| Formula | Symmetry | Case | Theory | Remark | Result |
|---|---|---|---|---|---|
| MnCoNi6 | P4/mmm | -1.6% biaxial strain in the (001) plane | optB88-vdW | doubtful: it includes the strain energy of another functional's geometry | strain energy per atom 13.13 meV/atom |
| ordered Ge₀.₁₂₅Si₀.₈₇₅ | Pmm2, #25 | - | GGA-PBEsol | - | atomic volume 20.3 Å3/atom |
| ScCo3C | Pm-3m | - | GGA-PBEsol | doubtful: it includes the strain energy of another functional's geometry | enthalpy of formation -0.35 eV/atom |
| Lu₄O₃Te₃ | Cm, #8 | - | GGA-PBE | - | enthalpy of formation -2.42 eV/atom |